Q: What does DFT (r2SCAN) give for IrPt3Pb4 in P21/m?
A: The bulk modulus is 118 GPa.

Task: estimate the the study of doping limits (r2SCAN+rVV10, against HSE06's band edges) result for tetragonal MgSr2O2Te in P4/mmm, tetragonal.
Answer: p-type doping limit above the valence-band top -0.41 eV and n-type doping limit below the conduction-band bottom -0.97 eV